evGW@r²SCAN predicts that Sn₂PbMgTe₄ in P2/m has a calculated gap between filled and empty levels of 0.128 eV.

optB88-vdW gives the point defect N_Se in Sn₄SeTe₃ in P2/c (1 in 4) a calculated gap between filled and empty levels of 0.000 eV.

HSE predicts that the point defect La_Ba (site 2 of 2) in MnBa₂O₃ in C2/c (1 in 8) (remark: not the ground state) has a calculated gap between filled and empty levels of 0.980 eV, a net spin moment of the cell of 19 μB and a largest spin moment on one atom of 4.119 μB.

SG4 gives Sr substituting for Ba in Ba3Ru4Ga4 in I-43m (8.33% Sr) a calculated gap between filled and empty levels of 0.000 eV.

vdW-DF-cx gives As substituting for In in wurtzite InN in P63mc (1 in 24) a calculated gap between filled and empty levels of 0.000 eV.

HSE06+D3(BJ) gives a neutral Bi vacancy (next to 6 S) in Bi3TeS2 in P-3m1 (48-atom cell) a calculated gap between filled and empty levels of 0.000 eV.

LDA predicts that CuGe₂As₃ in Cc has a calculated gap between filled and empty levels of 0.000 eV.

HSE gives the point defect Sn_In (site 4 of 4) in In₇As₅Sb₂ in I4̄m2 (1 in 14) a calculated gap between filled and empty levels of 0.000 eV.

r²SCAN predicts that the point defect Te_Sb in GaIn₃As₂Sb₂ in Pmm2 (1 in 8) has a calculated gap between filled and empty levels of 0.000 eV.

HSE03 gives the point defect Si_P (site 2 of 2) in P₂WO₈ in C2/m (1 in 8) a calculated gap between filled and empty levels of 1.994 eV, a net spin moment of the cell of 1 μB and a largest spin moment on one atom of 0.456 μB.

HSE gives the point defect Ga_Ni in PtNiLa₂O₆ in C2/m (1 in 4) (remark: not the ground state; doubtful: the k-mesh, or the interpolation on it, may be too coarse) a calculated gap between filled and empty levels of 0.164 eV.

DD-RSH-CAM predicts that the neutral point defect Cdᵢ in Zn₂CdSe₃ in I4̄m2 (30-atom cell) has a calculated gap between filled and empty levels of 1.278 eV.

HSE predicts that the point defect La_Ba (10-fold site) in BaS₃ in P2₁2₁2 (1 in 8) has a calculated gap between filled and empty levels of 0.000 eV and a largest spin moment on one atom of 0.074 μB.

GGA-PBEsol gives Mg substituting for Sn (next to 2 Si and 2 Sn) in Sn4Ge3Si5 in Pm (1 in 8) a calculated gap between filled and empty levels of 0.000 eV.

r²SCAN+D3(BJ) gives the point defect Ge_P (next to 2 Nb and 4 Ta) in NbTaAsP in P1 (1 in 12) a calculated gap between filled and empty levels of 0.000 eV.

HSE06+D3(BJ) gives Te substituting for Se (6-fold site) in As4Se3 in R-3m (1 in 21) (remark: doubtful: the k-points may have missed a band edge, or a crossing of bands) a calculated gap between filled and empty levels of 0.079 eV.

r²SCANh predicts that Ga substituting for Ag in chalcopyrite AgInS2 in I-42d (1 in 8) has a calculated gap between filled and empty levels of 0.509 eV.

optPBE-vdW gives Au substituting for Sc in zircon-type ScVO4 in I41/amd (1 in 6) a calculated gap between filled and empty levels of 1.090 eV.

LDA predicts that a neutral S vacancy (site 2 of 6) in Cd2Zn5S6Te in R3m (42-atom cell) has a calculated gap between filled and empty levels of 0.000 eV.

r²SCAN predicts that the point defect Cd_W (6-fold site) in triclinic W₂La₂O₉ (1 in 4) has a calculated gap between filled and empty levels of 0.552 eV.

r²SCAN gives Si substituting for P (next to 1 Al and 3 Ga) in Ga7AlN6P2 in Cm (1 in 4) a calculated gap between filled and empty levels of 0.000 eV.

HSE predicts that the point defect In_Ga in Al₃GaN₂P₂ in P3m1 (1 in 4) has a calculated gap between filled and empty levels of 0.174 eV.

HSE predicts that the point defect Zn_Ag in Ag₂CaBaAs₂ in P3̄m1 (12.5% Zn) has a calculated gap between filled and empty levels of 0.000 eV and a calculated widest gap near the Fermi level of 0.219 eV.

N12 gives the point defect Pb_Cu (site 1 of 2) in AlGa₃Cu₄O₈ in P2/m (1 in 8) a calculated gap between filled and empty levels of 0.000 eV.